{"compound": "CsCdTlCl6", "space_group": "P312", "system": "neutral Kr_i defect, 27-atom host supercell, chemical potentials taken from the elemental phases", "method": "HSE06", "formation energy [eV]": 0.51}